[dielectric-dependent r2SCAN hybrid on r2SCAN geometries] silicon carbide (SiC) in P63mc, B_i at the 30° Si-core Shockley partial in the basal plane, 4H polytype, Burgers vector 1/3⟨1-100⟩, line along ⟨11-20⟩, glide plane (0001), core structure: glide set, with its core atoms paired along the line, one defect per 12.3 Å of line (remark: the same calculation in r2SCAN missed its lab check in Si): binding energy to the dislocation in charge state +1 (positive = attractive) = 2.49 eV
[HSE06 on r2SCAN geometries] gallium arsenide (GaAs) in F-43m, H_i at the As core of the full 60° dislocation, Burgers vector 1/2⟨110⟩, line along ⟨110⟩, glide plane (111), core structure: glide set, with a 5/7 ring and a single period, one defect per 16.0 Å of line (remark: the same calculation in r2SCAN missed its lab check in Si; includes the potential of a charged line, which depends on the cell): binding energy to the dislocation (positive = attractive) at a Fermi level 0.17 eV above the VBM = 1.40 eV, binding energy to the dislocation (positive = attractive) at a Fermi level 1.08 eV above the VBM = 1.07 eV
[HSE06 on r2SCAN geometries] silicon (Si) in Fd-3m, Tl dopant on the Si lattice site at the Shockley partial with 30° between its line and Burgers vector, Burgers vector 1/6⟨112⟩, line along ⟨110⟩, glide plane (111), core structure: glide set, with its core atoms paired along the line, one defect per 15.4 Å of line (remark: the same calculation in r2SCAN missed its lab check): binding energy to the dislocation in charge state -1 (positive = attractive) = 0.53 eV, binding energy to the dislocation in charge state +1 (positive = attractive) = 1.02 eV, binding energy to the dislocation in charge state 0 (positive = attractive) = 0.80 eV